Computed values

At the DFT-PBEsol level, CuLi7 (Fmmm, orthorhombic) shows a bulk modulus of 20 GPa.
According to PET-OMat-S (machine-learned potential), CoNi3 (P63/mmc, hexagonal) (+2.4% isotropic strain within the (0001) plane) has an energy relative to the unstrained cell of 14.19 meV/atom and a mean in-plane stress, positive in tension of 8.259 GPa.
According to HSEsol, SnIn2Ag4Sb (Pm, monoclinic) has a density of states within about 0.2 eV of the Fermi level of 0.330 states/eV per atom.
According to DFT-r2SCAN, Hg5S3Se2 (Cm, monoclinic) (under uniaxial strain of +2.4% in the [010] direction) has a longest distance from Hg to its first shell of neighbours of 2.687 Å and a mean transverse strain of -0.922 %.